Simulation summary

Q: What does revTPSS give for Mn3Co3Sn2 (space group P-4m2)?
A: The net spin moment is 1.57 Bohr magnetons per atom.